First-principles data

r2SCAN+rVV10 with HSE06 band edges predicts that PtTeS on MoTeS (remark: this method failed a lab check: barrier for holes) has a hole barrier from the lower sheet into the upper of 0.172 eV.